Al<sub>6</sub>Zn<sub>6</sub>ScY<sub>2</sub> (Fmmm), -1.2% uniaxial strain parallel to [001] by r²SCAN+rVV10 => DOS within ~0.4 eV of E<sub>F</sub> 0.254 states/eV per atom, elastic strain energy 1.306 meV/atom, longitudinal stress in uniaxial tension (+) or compression (−) -2.016 GPa
Ni<sub>8</sub>Ge (I4/mmm) by PBEsol => calculated bandgap 0.0 eV
ZnSnSSe (P3m1) by r²SCAN+rVV10 => atomic volume 26 Å^3/atom
Al<sub>2</sub>In<sub>3</sub>Sb<sub>2</sub>As<sub>3</sub> (Imm2) by PBEsol => calculated bandgap 0.0 eV
YbTlSe<sub>2</sub> (P6<sub>3</sub>/mmc) by r2SCAN => elastic stiffness c33 83.13 GPa, elastic stiffness c44 23.58 GPa, polycrystalline Poisson's ratio ν (Hill average) 0.265, v<sub>L</sub> (polycrystal) 3.164 km s⁻¹, polycrystalline transverse sound velocity 1.790 km s⁻¹, Debye characteristic temperature from elastic data 194.9 K
Ni<sub>2</sub>PdPt<sub>2</sub>Fe<sub>5</sub> (P4/mmm), +1.2% isotropic strain within the (100) plane by PBEsol (remark: doubtful) => elastic strain energy 4.577 meV/atom
Zn<sub>2</sub>HgMgTeSe<sub>3</sub> (P1) by HSE06 => energy per atom referenced to the Cm-ordered phase with 67% unlike pairs -5.170 meV/atom
Ti2Nb4Ni9 (P-1) by MACE-MPA-0 (machine-learned potential) => ΔE<sub>f</sub> -0.2 eV atom⁻¹
PdNbSi (Pnma), (010)-plane biaxial strain: +2.4%, cell clamped out of plane by r²SCAN+SOC => DOS within ~0.4 eV of E<sub>F</sub> 0.543 states/eV per atom
NiSr<sub>3</sub>N<sub>2</sub>O (P4/mmm), using the Ba<sub>3</sub>NiN<sub>2</sub>O cell parameters by HSE06 => maximum local spin moment 1.271 Bohr magnetons
Pt<sub>7</sub>Cr<sub>3</sub> (C2/m) by PBEsol => ΔE<sub>f</sub> -0.2 eV atom⁻¹
double perovskite WCa<sub>3</sub>O<sub>6</sub>, (100)-plane biaxial strain: +1.5%, cell clamped out of plane by SevenNet-0 (machine-learned potential) => elastic strain energy 4.875 meV/atom, direction-averaged in-plane stress σ<sub>ip</sub> (positive for tension) 3.782 GPa
Nb<sub>6</sub>Ti<sub>7</sub>Li<sub>2</sub>O<sub>30</sub> (P3), -4.5% uniaxial strain parallel to [1-100] by HSE06 (remark: doubtful) => directional harmonic mean hole mass ⟨1/m<sub>h</sub>*⟩⁻¹ 2.580 m_0
TcCsCl<sub>6</sub> (R-3m) by r2SCAN => ΔE<sub>f</sub> -1.1 eV atom⁻¹
Al<sub>3</sub>BAs<sub>4</sub> (Cm) by SevenNet-l3i5+D3(BJ) (machine-learned potential) => Voigt–Reuss–Hill shear modulus 33.54 GPa, Young's modulus E in the Hill approximation 86.57 GPa, polycrystalline Poisson's ratio ν (Hill average) 0.291, empirical Vickers hardness estimate 5.064 GPa, v<sub>L</sub> (polycrystal) 5.328 km s⁻¹, polycrystalline transverse sound velocity 2.895 km s⁻¹
H<sub>4</sub>MnSb<sub>3</sub>NS<sub>6</sub> (R3) by PET-OMat-S (machine-learned potential) => Voigt–Reuss–Hill shear modulus 6.09 GPa, Young's modulus E in the Hill approximation 16.41 GPa, elastic stiffness c11 40.52 GPa, elastic stiffness c12 18.11 GPa, elastic stiffness c13 8.52 GPa, elastic stiffness c33 21.72 GPa